First-principles data

FeCoNi in No. 156, (11-20) facet, 3.7 Å film / PBEsol / magnetic moment: 1.76 Bohr magnetons per atom
δ′-NbN in No. 194, (10-10) facet, 10.3 Å film / PBE / mean nearest-neighbor separation: 2.172 Å / height difference between the highest and lowest nuclei in the film: 9.084 Å / min. internuclear distance: 2.136 Å
Ge$_{2}$Sb$_{2}$Se$_{5}$ in No. 164, 2D form, 2 layers / HSE06@PBE / computed E$_{g}$ (direct): 0.547 eV
CuGaAl in No. 216 / PBEsol / computed band gap: 0.00 eV
MgAl$_{2}$S$_{2}$Se$_{2}$ in No. 166, point defect In$_{\mathrm{Mg}}$, under -2.4% of biaxial strain in the (0001) plane (on the ordered crystal's own axes), 1 in 4 / PBE+D3(BJ) / substitution energy: 2.93 eV
Cu$_{2}$InAlO$_{4}$ in No. 12 / PBEsol / bulk modulus: 161 GPa
Hf4CN3 in I4/mmm, neutral N vacancy (site 1 of 2), 32-atom cell, from the pure elements / PET-OMat-S (machine-learned potential) / E$_{f}$: 3.55 eV
In$_{4}$BAs$_{2}$Sb$_{3}$ in No. 8, point defect V$_{\mathrm{Sb}}^{0}$ (next to 4 In), 30-atom cell, from the pure elements / r²SCAN (remark: doubtful: it includes the strain energy of another functional's geometry) / E$_{f}$: 1.40 eV
HfNiSi$_{2}$ in No. 31, (100) facet, 7.7 Å film / PBE / workfunction: 4.21 eV
In$_{3}$Ga$_{3}$S$_{2}$Se$_{4}$ in No. 8, 2D form, 2 layers / r²SCAN+D3(BJ) / computed band gap: 1.71 eV
MnPdSi in No. 189 / MACE-MPA-0 (machine-learned potential) / elastic stiffness coefficient c$_{44}$: 86.01 GPa / highest zone-center phonon frequency of the computed cell: 338.7 cm^-1 / Hill-averaged Poisson ratio: 0.311 / polycrystalline longitudinal sound velocity: 5.273 km/s / v$_{t}$ (polycrystal): 2.760 km/s / Debye temperature derived from elastic moduli: 381.4 K
Ga$_{4}$As$_{3}$P in No. 215 / PBEsol+D3(BJ) / cell volume per atom: 21.8 Å³ per atom